DFT results

crystal  case  method  remark  result
product complex of the gas-phase protolysis Co(Me-amd)2 + HCOOH → Co(Me-amd)(HCOO) + HMe-amd  quartet; HMe-amd: N,N'-dimethylacetamidine, Me-amd: N,N'-dimethylacetamidinate  PW6B95-D3(BJ)//ωB97X-D3(BJ)  not checked against measurements  enthalpy at 298 K relative to the separated reactants -125.7 kJ/mol
zircon-type hafnium orthosilicate  complex of Ti incorporated on the Hf sublattice and F incorporated on the O sublattice, charge -1, spin 1, about Cs symmetry, nucleus: Ti with 7 O at 2.11 to 2.36 Å, part of the defect and with the most spin  HSE06  transition-metal guests' couplings missed their lab check; much of the isotropic part may be the PAW potential's error; the orbital term is left out, and may be large  isotropic ⁴⁷Ti hyperfine coupling a 43.2 MHz
additional O atom in a-Ta50C25N25  individual cell, highest-lying saddle on the easiest path for long-range transport, Ta at 1.92, 2.01, 2.09 Å, zero-point vibrational energy omitted  r²SCAN  not checked against measurements; a saddle's energy may be too low, if the glass itself settled; a most stable site has a host atom moved to another place, and a lower one may have been missed; for H in metallic glasses such barriers are mostly above the measured ones; a learned potential made the glass  activation energy of diffusion 2.93 eV
bare Ru(0001)  band of the symmetric W-F stretch of F bonded to Ru and W (one mode per cell) at the reacting site after the step WF6 → WF5* + F*, 1.0 nm² cell  PBEsol  not checked against measurements; the product may have lower forms  infrared intensity (per cell, field normal to the surface) 5.2 km/mol